Calculated properties

| Crystal | Symmetry | Functional | Binding energy of the lowest direct exciton [eV] | Energy of the lowest bright exciton [eV] | Refractive index at 589 nm with excitons |
|---|---|---|---|---|---|
| Y6WO12 | R-3 | G0W0+BSE | 1.243 | 4.564 | 2.013 |